Computed values

Compound, Symmetry, Functional, Result
Y2RuIrIn, Imm2, r2SCAN meta-GGA, distance between the nearest ruthenium and iridium atoms 2.45 Å; distance between the nearest ruthenium and indium atoms 2.76 Å; distance between the nearest yttrium and iridium atoms 2.97 Å
PbIn2NpCl8, P2/m, r²SCAN+U, distance between the nearest neptunium and chlorine atoms 2.56 Å; distance between the nearest lead and chlorine atoms 2.87 Å; distance between the nearest indium and chlorine atoms 2.92 Å
CsCl-type LaMg, -, r2SCAN meta-GGA, distance between the nearest lanthanum and magnesium atoms 3.45 Å
Mg3Al5, P63/mmc, r2SCAN meta-GGA, shortest Al–Al bond length 2.60 Å; distance between the nearest magnesium and aluminum atoms 2.75 Å
Sc3IrGa5, Amm2, r2SCAN meta-GGA, distance between the nearest iridium and gallium atoms 2.52 Å; shortest Ga–Ga bond length 2.55 Å; distance between the nearest scandium and gallium atoms 2.81 Å
DyAl3C3, P63/mmc, r2SCAN meta-GGA, distance between the nearest aluminum and carbon atoms 1.97 Å; distance between the nearest dysprosium and carbon atoms 2.55 Å
TaVAl2, I4/mmm, r2SCAN meta-GGA, shortest Al–Al bond length 2.73 Å; distance between the nearest tantalum and vanadium atoms 2.73 Å
LaPd3Si, P4mm, r2SCAN meta-GGA, distance between the nearest palladium and silicon atoms 2.35 Å; distance between the nearest lanthanum and palladium atoms 3.08 Å
Ra2PtPuO6, Fm-3m, r²SCAN+U, distance between the nearest platinum and oxygen atoms 2.04 Å; distance between the nearest plutonium and oxygen atoms 2.21 Å; distance between the nearest radium and oxygen atoms 3.01 Å
Rb3PbSn2Cl9, P-3m1, r²SCAN+rVV10, distance between the nearest tin and chlorine atoms 2.72 Å; distance between the nearest lead and chlorine atoms 2.82 Å; distance between the nearest rubidium and chlorine atoms 3.55 Å
CaPbTeO6, P312, r2SCAN meta-GGA, distance between the nearest tellurium and oxygen atoms 1.94 Å; distance between the nearest lead and oxygen atoms 2.17 Å; distance between the nearest calcium and oxygen atoms 2.41 Å
Tl3U2PuTe6, C2/m, r²SCAN+rVV10, distance between the nearest uranium and tellurium atoms 3.15 Å; distance between the nearest plutonium and tellurium atoms 3.16 Å; distance between the nearest thallium and tellurium atoms 3.44 Å